Simulation summary

rev-vdW-DF2//r²SCAN+rVV10 run on clean Mo(110) surface, reaction CoCp(CO)2 → C7H4CoO2* + H* (by C-H scission; CoCp(CO)2 = dicarbonyl(cyclopentadienyl)cobalt), 1.12 nm² cell (remark: not checked against measurements) finished: reaction energy (from the separated reactants to the adsorbed products) = -4.40 eV
transition-state theory on r²SCAN+rVV10 run on H/Si0.5Ge0.5(100)-(2×1) (two H per dimer, one on each atom), reaction Si-H* + MoCl5 → Si-Cl* + MoHCl4, 1.22 nm² cell, gas at 10 Pa (remark: this method missed its lab check on sticking probabilities; one random arrangement of the alloy; the saddle may be that of another motion; with estimated vibrations) finished: log10 of the prefactor of the reaction from the adsorbed state in s⁻¹ (250 °C) = 12.3, log10 of the rate constant of the reaction from the adsorbed state in s⁻¹ (250 °C) = 6.6
optB88-vdW//r²SCAN+rVV10 run on SiOCH, modeled as methylated amorphous SiO2 with 2.8 Si-CH3 and 1.4 OH per nm², reaction O-[C3H9Si]* + Si(OH)(OtBu)3 → O-Si(OtBu)3* + [C3H9Si]OH (Si(OH)(OtBu)3 = tris(tert-butoxy)(hydroxy)silane) at a full inhibitor layer of (dimethylamino)trimethylsilane (bound by SiMe3(NMe2) + H* → SiC3H9* + C2H7N; 0.7 per nm²), 1.45 nm² cell (remark: not checked against measurements; a higher saddle may lie on the way; from a constrained structure, not a true saddle; one patch of a glass that a learned potential made; the slab may have a lower form) finished: transition-state energy (relative to the separated reactants) = 2.11 eV, activation barrier (from the adsorbed state) = 3.39 eV
transition-state theory on optB88-vdW//r²SCAN+rVV10 run on hydroxylated monoclinic ZrO2 (-111) surface, 4.5 bridging OH/nm², with the reaction product of O-H* + MoOF4 → O-MoOF3* + HF, reaction MoOF3* + H2 → MoHF3(OH)*, 1.33 nm² cell, gas at 10 Pa (remark: not checked against measurements; includes a rearrangement of the surface; the product can fall back, so it assumes a further step that takes 1 s; with estimated vibrations) finished: log10 of the net rate per site in s⁻¹, ignoring competing reactions (150 °C) = -15.9, log10 of the net rate per site in s⁻¹, ignoring competing reactions (250 °C) = -15.0, log10 of the net rate per site in s⁻¹, ignoring competing reactions (350 °C) = -14.5, log10 of the net rate per site in s⁻¹, ignoring competing reactions (450 °C) = -14.1
optB88-vdW//r²SCAN+rVV10 run on a-HfO2 with an OH site density of 6.7 sites/nm², reaction HfCl4 → HfCl3* + Cl* at a full inhibitor layer of phenylphosphonic acid (bound by PhPO3H2 + OH* → PC6H5O3* + H* + H2O; 3.3 per nm²), less one molecule per cell,, 1.19 nm² cell (remark: not checked against measurements; one patch of a glass that a learned potential made) finished: transition-state energy (relative to the separated reactants) = -0.76 eV, activation barrier (from the adsorbed state) = 0.89 eV, shift of the transition-state energy by the inhibitor (inhibited less uninhibited surface, each at its best site) = 1.24 eV
r²SCAN+rVV10 run on bare TiN(100), reaction [C2H5S]* + Ru(tmm)(CO)3 → [C2H5S]Ru(tmm)(CO)2* + CO (Ru(tmm)(CO)3 = tricarbonyl(trimethylenemethane)ruthenium) at a full inhibitor layer of diethyl disulfide (bound by Et2S2 → 2 C2H5S*; 2.8 per nm²), less one molecule per cell,, 1.78 nm² cell (remark: not checked against measurements; other bonds change too) finished: reaction energy (from the separated reactants to the adsorbed products) = 0.09 eV, reaction energy (from the separated reactants to the separated products) = 0.10 eV
transition-state theory on r²SCAN+rVV10 run on w-CoO(0001) with a bridging OH density of 5.7 × 10¹⁴ cm⁻² (Co native oxide model), reaction O-H* + Hf(NMe2)4 → O-Hf(NMe2)3* + HNMe2 (Hf(NMe2)4 = tetrakis(dimethylamido)hafnium) at a full inhibitor layer of (dimethylamino)trimethylsilane (bound by SiMe3(NMe2) + H* → SiC3H9* + C2H7N; 2.8 per nm²), less one molecule per cell,, 1.40 nm² cell, gas at 10 Pa (remark: not checked against measurements; with estimated vibrations) finished: Arrhenius activation energy of the reaction from the adsorbed state (250 °C) = 0.13 eV, log10 of the prefactor of the reaction from the adsorbed state in s⁻¹ (250 °C) = 13.1, log10 of the rate constant of the reaction from the adsorbed state in s⁻¹ (250 °C) = 11.9, log10 of the reverse rate constant in s⁻¹ (250 °C) = 5.5, log10 of the reaction probability per collision (250 °C) = -5.2
r²SCAN+rVV10 run on rutile SnO2(110) with 4.7 nm⁻² terminal OH and 4.7 nm⁻² bridging OH, reaction O-H* + MoCl5 → O-MoCl4* + HCl, 1.29 nm² cell (remark: not checked against measurements; other bonds change too; sensitive to the slab's thickness) finished: reaction energy (from the separated reactants to the adsorbed products) = -1.30 eV, reaction energy (from the separated reactants to the separated products) = -0.99 eV, desorption energy of the gaseous product = 0.30 eV
transition-state theory on optB88-vdW//r²SCAN+rVV10 run on a-Si3N4 with an areal density of 4.3 per nm² for NH2 and 4.3 per nm² for NH, (1,3-cyclohexadiene)(methylcyclopentadienyl)iridium adsorbed, 1.16 nm² cell (remark: not checked against measurements; one patch of a glass that a learned potential made; the slab has a lower form) finished: Arrhenius activation energy of molecular desorption (250 °C) = 0.97 eV, log10 of the rate constant of molecular desorption in s⁻¹ (150 °C) = 6.5, log10 of the rate constant of molecular desorption in s⁻¹ (250 °C) = 8.8, log10 of the rate constant of molecular desorption in s⁻¹ (350 °C) = 10.3, log10 of the rate constant of molecular desorption in s⁻¹ (450 °C) = 11.3
transition-state theory on rev-vdW-DF2//r²SCAN+rVV10 run on clean Cu(110) surface, reaction Ru(EtCp)2 → C14H17Ru* + H* (by C-H scission; Ru(EtCp)2 = bis(ethylcyclopentadienyl)ruthenium), 1.08 nm² cell, gas at 10 Pa (remark: this method missed its lab check on sticking probabilities; crowded by its periodic images) finished: Arrhenius activation energy of the reaction from the adsorbed state (250 °C) = 0.84 eV, log10 of the rate constant of the reaction from the adsorbed state in s⁻¹ (250 °C) = 4.4
r²SCAN+rVV10 run on bare cubic TaN(100), distorted, bis(acetylacetonato)dioxomolybdenum adsorbed, 1.54 nm² cell (remark: a structure isn't fully relaxed; crowded by its periodic images; the adsorbed molecule has a nearly broken bond; the ideal slab's distortion is peculiar to this cell) finished: shortest distance from the molecule's O to the surface's Ta = 1.82 Å, shortest distance from the molecule's Mo to the surface's N = 2.15 Å, shortest distance from the molecule's C to the surface's Ta = 2.34 Å, elongation of the molecule's most stretched Mo-O bond on adsorption = 111 %, net Bader charge of the adsorbed molecule = -2.90 e
transition-state theory on optB88-vdW//r²SCAN+rVV10 run on clean Ru(10-10) surface, tetrakis(dimethylamido)hafnium adsorbed, 0.92 nm² cell (remark: not checked against measurements; crowded by its periodic images; its electronic state is in doubt; r2SCAN+rVV10's magnetism here may be an artefact) finished: Arrhenius activation energy of molecular desorption (250 °C) = 4.08 eV, log10 of the rate constant of molecular desorption in s⁻¹ (150 °C) = -25.0, log10 of the rate constant of molecular desorption in s⁻¹ (250 °C) = -15.7, log10 of the rate constant of molecular desorption in s⁻¹ (350 °C) = -9.4, log10 of the rate constant of molecular desorption in s⁻¹ (450 °C) = -4.8
transition-state theory on optB88-vdW//r²SCAN+rVV10 run on a-Al2O3 with an OH site density of 7.2 sites/nm², reaction WOCl4 → WOCl3* + Cl* at a full inhibitor layer of aniline (bound by aniline + OH* → C6H6N* + H2O; 4.5 per nm²), less one molecule per cell,, 1.11 nm² cell, gas at 10 Pa (remark: not checked against measurements; from a constrained structure, not a true saddle; one patch of a glass that a learned potential made; the slab has a lower form; with estimated vibrations) finished: log10 of the rate constant of the reaction from the adsorbed state in s⁻¹ (400 °C) = -4.6
rev-vdW-DF2//r²SCAN+rVV10 run on W(110)-(2×1)-O (0.5 ML, threefold hollow sites), reaction MoO2Cl2 → MoO2Cl* + Cl* at a full inhibitor layer of (dimethylamino)trimethylsilane (bound by SiMe3(NMe2) → SiC3H9* + C2H6N*; 1.2 per nm²), less one molecule per cell,, 1.70 nm² cell (remark: not checked against measurements; from a constrained structure, not a true saddle) finished: transition-state energy (relative to the separated reactants) = -2.01 eV, shift of the transition-state energy by the inhibitor (inhibited less uninhibited surface, each at its best site) = -0.26 eV
transition-state theory on HSE06-D3(BJ)//r²SCAN+rVV10 run on Ge(100)-(2×1):H with one H per dimer atom, reaction Ge-H* + MoOCl4 → Ge-Cl* + MoHOCl3, 1.28 nm² cell, gas at 10 Pa (remark: r2SCAN+rVV10 missed its lab check on sticking probabilities; an electron probably moves on adsorption; its electronic state is in doubt) finished: Arrhenius activation energy of the reaction from the adsorbed state (250 °C) = 0.89 eV, log10 of the rate constant of the reaction from the adsorbed state in s⁻¹ (250 °C) = 3.4
optB88-vdW//r²SCAN+rVV10 run on clean Pt(111) surface, reaction Hf(NMe2)4 → Hf(NMe2)3* + NMe2* (Hf(NMe2)4 = tetrakis(dimethylamido)hafnium) at a full inhibitor layer of pyridine (bound by pyridine → C5H4N* + ½ H2; 4.2 per nm²), 1.67 nm² cell (remark: not checked against measurements; from a constrained structure, not a true saddle) finished: transition-state energy (relative to the separated reactants) = 2.59 eV, activation barrier (from the adsorbed state) = 3.46 eV, shift of the transition-state energy by the inhibitor (inhibited less uninhibited surface, each at its best site) = 5.26 eV
transition-state theory on optB88-vdW//r²SCAN+rVV10 run on amorphous MoO3 with 4.1 OH/nm² (model of the native oxide on Mo), reaction O-H* + Ru(EtCp)2 → O-Ru(EtCp)* + EtCpH (Ru(EtCp)2 = bis(ethylcyclopentadienyl)ruthenium) at a full inhibitor layer of pyridine (bound by pyridine → C5H4N* + H*; 2.0 per nm²), less one molecule per cell,, 1.46 nm² cell, gas at 10 Pa (remark: not checked against measurements; a structure isn't fully relaxed; from a constrained structure, not a true saddle; one patch of a glass that a learned potential made; with estimated vibrations) finished: log10 of the net rate per site in s⁻¹, ignoring competing reactions (150 °C) = -5.7, log10 of the net rate per site in s⁻¹, ignoring competing reactions (250 °C) = -3.7, log10 of the net rate per site in s⁻¹, ignoring competing reactions (350 °C) = -2.4
transition-state theory on ωB97M-V//r²SCAN+rVV10 run on amorphous WO3 with 4.1 OH/nm² (model of the native oxide on W), reaction O-H* + MoO2Cl2 → O-MoO2Cl* + HCl at a full inhibitor layer of trimethoxy(propyl)silane (bound by Si(nPr)(OMe)3 + H* → SiC5H13O2* + CH4O; 2.0 per nm²), 1.46 nm² cell, gas at 10 Pa (remark: not checked against measurements; a product has no bond to the surface, and might desorb; a surface atom is drawn up, over an unknown barrier; from a constrained structure, not a true saddle; one patch of a glass that a learned potential made; with estimated vibrations) finished: log10 of the reverse rate constant in s⁻¹ (400 °C) = 10.2
transition-state theory on r²SCAN+rVV10 run on 2×1 reconstruction of Si(100) with one OH and one H coadsorbed on each dimer and OH at the same end of every dimer in a row, reaction O-[C3H9Si]* + MoCl5 → O-MoCl4* + [C3H9Si]Cl at a full inhibitor layer of (dimethylamino)trimethylsilane (bound by SiMe3(NMe2) + H* → SiC3H9* + C2H7N; 3.4 per nm²), less one molecule per cell,, 1.18 nm² cell, gas at 10 Pa (remark: not checked against measurements; an electron may have moved between the precursor and the surface; an unconfirmed saddle; its electronic state is in doubt; with estimated vibrations) finished: log10 of the net rate per site in s⁻¹, ignoring competing reactions (250 °C) = -11.2, log10 of the net rate per site in s⁻¹, ignoring competing reactions (400 °C) = -9.0, log10 of the net rate per site in s⁻¹, ignoring competing reactions (550 °C) = -7.6
transition-state theory on optB88-vdW//r²SCAN+rVV10 run on clean Co(0001) surface, reaction C4H10O3P* + H2O → BuPO3H2 + OH* at a full inhibitor layer of butylphosphonic acid (bound by BuPO3H2 → PC4H10O3* + ½ H2; 5.4 per nm²), 1.47 nm² cell, gas at 10 Pa (remark: r2SCAN+rVV10 missed its lab check on layers' densities and losses; a lower path may exist; a structure isn't fully relaxed; the loss may only thin the layer) finished: log10 of the net rate per site in s⁻¹, ignoring competing reactions (150 °C) = -10.9, log10 of the net rate per site in s⁻¹, ignoring competing reactions (250 °C) = -8.6, log10 of the net rate per site in s⁻¹, ignoring competing reactions (350 °C) = -7.1, log10 of the net rate per site in s⁻¹, ignoring competing reactions (450 °C) = -6.1
transition-state theory on optB88-vdW//r²SCAN+rVV10 run on a-TiO2 with an OH site density of 4.1 sites/nm², reaction O-[C5H13O2Si]* + HfCl4 → O-HfCl3* + [C5H13O2Si]Cl* at a full inhibitor layer of trimethoxy(propyl)silane (bound by Si(nPr)(OMe)3 + H* → SiC5H13O2* + CH4O; 2.0 per nm²), 1.46 nm² cell, gas at 10 Pa (remark: not checked against measurements; from a constrained structure, not a true saddle; one patch of a glass that a learned potential made; the top may be a constrained point on the way into the layer; with estimated vibrations) finished: log10 of the rate constant of the reaction from the adsorbed state in s⁻¹ (250 °C) = 4.5
transition-state theory on rev-vdW-DF2//r²SCAN+rVV10 run on OH-terminated disordered RuO2 layer on Ru(0001) at 3.8 OH/nm², modelling native ruthenium oxide, bis(ethylcyclopentadienyl)ruthenium adsorbed on a full inhibitor layer of butanethiol (bound by BuSH + OH* → C4H9S* + H2O; 3.8 per nm²), less one molecule per cell,, 1.57 nm² cell (remark: not checked against measurements; its electronic state is in doubt; one patch of a glass that a learned potential made; the reference layer relaxed to a lower form; with estimated vibrations) finished: Arrhenius activation energy of molecular desorption (250 °C) = 0.71 eV, log10 of the rate constant of molecular desorption in s⁻¹ (150 °C) = 9.8, log10 of the rate constant of molecular desorption in s⁻¹ (250 °C) = 11.4, log10 of the rate constant of molecular desorption in s⁻¹ (350 °C) = 12.5
transition-state theory on optB88-vdW//r²SCAN+rVV10 run on clean NiAl (110) facet, reaction BuSH → SBu* + H* (by S-H scission; BuSH = butanethiol), 0.92 nm² cell, gas at 10 Pa (remark: r2SCAN+rVV10 missed its lab check on sticking probabilities; an unconfirmed saddle; assumes that the H is carried off; with estimated vibrations) finished: log10 of the net rate per site in s⁻¹, ignoring competing reactions (150 °C) = 4.4, log10 of the net rate per site in s⁻¹, ignoring competing reactions (250 °C) = 4.2, log10 of the net rate per site in s⁻¹, ignoring competing reactions (350 °C) = 3.7, log10 of the net rate per site in s⁻¹, ignoring competing reactions (450 °C) = 3.2
transition-state theory on optB88-vdW//r²SCAN+rVV10 run on 4H-SiC(0001) with each outermost Si atom capped by a single OH, reaction O-H* + Hf(NEtMe)4 → O-Hf(NEtMe)3* + HNEtMe (Hf(NEtMe)4 = tetrakis(ethylmethylamido)hafnium), 1.80 nm² cell, gas at 10 Pa (remark: r2SCAN+rVV10 missed its lab check on sticking probabilities; on the hexagonally stacked one of this polytype's two terraces) finished: log10 of the net rate per site in s⁻¹, ignoring competing reactions (150 °C) = 4.1, log10 of the net rate per site in s⁻¹, ignoring competing reactions (250 °C) = 4.0, log10 of the net rate per site in s⁻¹, ignoring competing reactions (350 °C) = 3.5, log10 of the net rate per site in s⁻¹, ignoring competing reactions (450 °C) = 2.7
transition-state theory on r²SCAN+rVV10 (no better than guessing on published processes) run on a-Si3N4 with 4.3×10¹⁴ cm⁻² NH2 and 4.3×10¹⁴ cm⁻² NH versus a-SiO2 with 4.1×10¹⁴ cm⁻² OH, initial uptake of (cyclopentadienyl)tris(dimethylamido)hafnium with no inhibitor, precursor at 10 Pa (remark: this method missed its lab check on sticking probabilities; first steps on ideal surfaces, not a film's selectivity; one patch of a glass that a learned potential made; the slab has a lower form; this approach missed its lab check on selectivity; uptake on Si3N4 may be too low) finished: log10 of the uptake rate on Si3N4 over that on SiO2 (150 °C) = -2.6, log10 of the uptake rate on Si3N4 over that on SiO2 (250 °C) = -3.7, log10 of the uptake rate on Si3N4 over that on SiO2 (350 °C) = -4.4